Calculated properties

compound & system & theory & remark & net Mo growth per cycle (300 °C) [atoms/nm²] & net Si growth per cycle (300 °C) [atoms/nm²] \\
\hline
thermal ALD of MoSi2 on Mo/Si-terminated tetragonal MoSi2(110) from MoO2Cl2, then SiHCl3, then H2 & doses: 10 Pa for 2 s then 100 Pa for 10 s then 100 Pa for 10 s, with 5 s purges & a mean-field microkinetic model on rev-vdW-DF2 (worse than guessing on published processes) & this model missed its lab check; some by-products' volatility is assumed; self-limited growth, with solid SiO2 favoured & 4.3 & 8.7 \\